Computed values

Q: What does r²SCAN shifted to the HSE06 gap give for Tl<sub>2</sub>IrF<sub>6</sub> in P-3m1, No. 164?
A: The n<sub>∞</sub> is 1.84, the ε<sub>inf</sub> is 3.37, the 589 nm refractive index is 1.79, the optical birefringence (λ → ∞) is 0.029, the Δn(589 nm) is 0.121 and the E<sub>onset</sub> (direct absorption, α = 1/μm) is 2.05 eV.

Task: estimate the r²SCAN result for Ag<sub>7</sub>Zn<sub>3</sub>Al<sub>2</sub> in P-1, No. 2.
Answer: mean atomic volume 16.6 A^3/atom

Q: What does HSE06 give for SrMgGe in P4/nmm?
A: The calculated energy band gap is 0.05 eV.

Task: estimate the r²SCAN result for K<sub>2</sub>YbHgF<sub>6</sub> in C2, No. 5.
Answer: Yb atomic magnetic moment μ(Yb) 0.83 μB and Hg atomic magnetic moment μ(Hg) -0.23 μB

Q: What does r²SCAN+U give for Sr3FeRuO7 in I4mm?
A: The net magnetization is 0.00 μ_B/atom.

Task: estimate the r²SCAN result for Sr<sub>2</sub>ZnPoO<sub>6</sub> in C2/m, No. 12.
Answer: mean Sr Bader volume 16.4 Å^3, mean Zn Bader volume 8.4 Å^3, mean Po Bader volume 11.4 Å^3 and mean O Bader volume 13.6 Å^3

Task: estimate the r²SCAN result for La<sub>3</sub>Os in Pnma, No. 62.
Answer: ω<sub>p</sub> 1.67 eV, rms Fermi velocity ⟨v_F²⟩^(1/2) 1.74 ×10⁵ m/s, bulk resistivity × electron mean free path 34.2 ×10⁻¹⁶ Ω m², smallest principal plasma frequency 1.51 eV, largest principal plasma frequency 1.83 eV and ρ<sub>0λ</sub> along the best axis 28.2 ×10⁻¹⁶ Ω m²

Q: What does r²SCAN give for VRh in Cmmm, No. 65?
A: The V 3d partial density of states at the Fermi level per eV per V atom is 0.62 and the Rh 4d partial density of states at the Fermi level per eV per Rh atom is 0.19.

Q: What does r²SCAN give for ZrNbCu<sub>2</sub>Sn<sub>4</sub> in P4mm, No. 99?
A: The mean Zr Bader volume is 15.9 Å^3, the mean Nb Bader volume is 17.4 Å^3, the mean Cu Bader volume is 14.5 Å^3 and the mean Sn Bader volume is 23.1 Å^3.

Q: What does r²SCAN give for Ag<sub>4</sub>Zn<sub>2</sub>F<sub>9</sub> in C2/c, No. 15?
A: The density of states at the Fermi level is 0.50 per eV per atom.

Task: estimate the r²SCAN result for V3Fe4Ga in R-3m.
Answer: mean V Bader volume 10.4 Å^3, mean Fe Bader volume 13.8 Å^3 and mean Ga Bader volume 14.1 Å^3

Task: estimate the r²SCAN result for Zr<sub>3</sub>CoAl<sub>3</sub>Sn<sub>2</sub> in P-62m, No. 189.
Answer: Sn 5s orbital occupancy per atom 1.2, band center ε_5s − E<sub>F</sub> of occupied Sn states -8.49 eV, Sn 5p orbital occupancy per atom 3.0 and band center ε_5p − E<sub>F</sub> of occupied Sn states -3.33 eV

Task: estimate the r²SCAN result for Y<sub>2</sub>Ru<sub>3</sub>Pt in R-3m, No. 166.
Answer: real part of the relative permittivity at 633 nm -12 and imaginary part of the dielectric constant at a wavelength of 633 nm 35

Task: estimate the r²SCAN result for Ca2Ir in I4/mcm.
Answer: ω<sub>p</sub> 4.19 eV, rms Fermi velocity ⟨v_F²⟩^(1/2) 5.64 ×10⁵ m/s, bulk resistivity × electron mean free path 17.0 ×10⁻¹⁶ Ω m², smallest principal plasma frequency 3.51 eV, largest principal plasma frequency 5.29 eV and ρ<sub>0λ</sub> along the best axis 12.1 ×10⁻¹⁶ Ω m²

Q: What does r²SCAN give for LaNiSb3 in Pbcm?
A: The unscreened free-electron (Drude) plasma energy is 3.26 eV, the minimum Drude plasma frequency over polarization directions is 0.69 eV, the energy of the lowest plasmon mode is 14.72 eV, the negative of the ratio of the real to the imaginary part of the permittivity at 633 nm is 0.01, the solar absorptance at zero transmittance is 42 % and the visible transmittance T<sub>vis</sub> at a film thickness of 10 nm is 29 %.

Task: estimate the r²SCAN+rVV10 result for C<sub>10</sub>H<sub>10</sub>N<sub>2</sub>S<sub>6</sub>Zn in C2/c, No. 15.
Answer: mean atoms-in-molecules (AIM) charge on N -1.36 e, mean atoms-in-molecules (AIM) charge on H 0.09 e, mean atoms-in-molecules (AIM) charge on Zn 1.06 e, mean atoms-in-molecules (AIM) charge on C 0.19 e and mean atoms-in-molecules (AIM) charge on S -0.20 e

Task: estimate the r²SCAN result for SrCa<sub>2</sub>LaAg<sub>4</sub> in R-3m, No. 166.
Answer: mean Sr Bader volume 20.4 Å^3, mean Ca Bader volume 15.7 Å^3, mean La Bader volume 24.9 Å^3 and mean Ag Bader volume 34.5 Å^3

Q: What does HSE06 give for Rb<sub>6</sub>MoP<sub>4</sub> in P6<sub>3</sub>mc, No. 186?
A: The calculated minimum direct band gap is 1.35 eV and the bandgap calculated with spin–orbit coupling (SOC) is 1.13 eV.

Task: estimate the r²SCAN+rVV10 result for La4PN2Te2 in C2/m.
Answer: mean atomic volume 26.9 A^3/atom

Task: estimate the r²SCAN result for Ni<sub>2</sub>Rh<sub>2</sub>Zn in C2/m, No. 12.
Answer: C44 122 GPa, C55 66.6 GPa, C66 112 GPa, C15 39.7 GPa, C25 -4.7 GPa and C35 -16.2 GPa

Q: What does r²SCAN+rVV10 give for C<sub>22</sub>H<sub>28</sub>I<sub>4</sub>N<sub>4</sub>O<sub>2</sub>PtS<sub>2</sub> in P-1, No. 2?
A: The hull distance is 187 meV/atom, the atomization energy per atom is 4.58 eV atom⁻¹, the calculated density is 2.57 g/cc and the ΔH<sub>f</sub> (incl. SOC) is -0.164 eV atom⁻¹.

Q: What does r²SCAN give for AgVO<sub>3</sub> in P2<sub>1</sub>/m, No. 11?
A: The hull distance is 58 meV/atom, the atomization energy per atom is 5.01 eV atom⁻¹ and the calculated density is 4.34 g/cc.
As measured, AgVO3 (orthorhombic) has a density of 5200 kg/m³.

Q: What does r²SCAN+rVV10 give for K<sub>2</sub>MnP<sub>2</sub>S<sub>6</sub> in P2<sub>1</sub>/c, No. 14?
A: The effective mass m<sub>n</sub>* for electrons 13° away from [10−1] is 5.0 m_0, the m<sub>e</sub>* along b is 6.2 m_0 and the effective mass m<sub>n</sub>* for electrons 8° away from [101] is 17 m_0.

Q: What does HSE06 give for RbNaYF<sub>5</sub> in C2/c, No. 15?
A: The calculated energy band gap is 8.41 eV.

Task: estimate the r²SCAN result for Bi<sub>2</sub>CdO<sub>6</sub> in P321, No. 150.
Answer: B/G ratio 2.87, speed of longitudinal sound waves 4.62 km/s, shear wave velocity 2.25 km/s, mean sound speed 2.53 km/s, Debye temperature θ<sub>D</sub> 313 K and minimum lattice contribution to the thermal conductivity 0.88 W/(m K)

Q: What does r²SCAN give for AgTaF6 in C2/m?
A: The V<sub>zz</sub> at the Ag nucleus is 6.09 ×10²¹ V/m², the η of the EFG at Ag is 0.24, the V<sub>zz</sub> at the Ta nucleus is -3.41 ×10²¹ V/m², the η of the EFG at Ta is 0.09, the Ta quadrupolar coupling constant C<sub>Q</sub> (absolute value) is 261 MHz and the Ta NQR frequency ν<sub>NQR</sub> (highest line) is 55.9 MHz.

Task: estimate the r²SCAN+rVV10 result for Zn<sub>2</sub>GaTe<sub>4</sub> in I-42m, No. 121.
Answer: Zn 3d orbital occupancy per atom 10, band center ε_3d − E<sub>F</sub> of occupied Zn states -6.76 eV, Ga 4s orbital occupancy per atom 1.2, band center ε_4s − E<sub>F</sub> of occupied Ga states -6.87 eV, Ga 4p orbital occupancy per atom 1.9 and Te 5s orbital occupancy per atom 1.8

Task: estimate the r²SCAN+rVV10 result for VSeCl in C2/m.
Answer: spin splitting between the valence band edges 0.96 eV and energy separation between the spin-up and spin-down conduction band minima 0.55 eV

Q: What does r²SCAN give for Ca<sub>2</sub>MnN<sub>3</sub> in P-1, No. 2?
A: The B/G ratio is 1.96, the speed of longitudinal sound waves is 6.99 km/s, the shear wave velocity is 3.85 km/s, the mean sound speed is 4.29 km/s, the Debye temperature θ<sub>D</sub> is 538 K and the minimum lattice contribution to the thermal conductivity is 1.4 W/(m K).

Task: estimate the r²SCAN result for Mg<sub>2</sub>NiPt in Fm-3m, No. 225.
Answer: enthalpy of formation -0.53 eV atom⁻¹

Task: estimate the r²SCAN result for CaIr<sub>2</sub>Si<sub>2</sub> in I4/mmm, No. 139.
Answer: unscreened free-electron (Drude) plasma energy 4.56 eV, minimum Drude plasma frequency over polarization directions 4.20 eV, energy of the lowest plasmon mode 15.39 eV, solar absorptance at zero transmittance 49 %, visible transmittance T<sub>vis</sub> at a film thickness of 10 nm 30 % and energy width ΔE of the hyperbolic window 0.00 eV

Q: What does r²SCAN+U give for NH<sub>4</sub>NaMnP<sub>2</sub>O<sub>7</sub>·3H<sub>2</sub>O in Cc, No. 9?
A: The effective mass of electrons is 0.51 m_0.